DFT results

| compound | case | theory | remark | Fermi level above EV at which the stable charge state changes between -1 and -2, for a hydrostatic volume change of +1.5% [eV] | charge transition level ε(-1/-2) relative to the VBM at +2% biaxial strain in the (001) plane, most favorable defect orientation [eV] | CTL (-1/-2) from the valence band edge at +1% strain, [110] uniaxial loading, most favourable orientation [eV] |
|---|---|---|---|---|---|---|
| AsGa | Mg-vacancy pair (Mg(Ga)–V(As)), most favourable atomic arrangement for each defect charge | HSE06 | the spin is unsure; a charge isn't stable at this strain | 1.089 | 0.902 | 1.025 |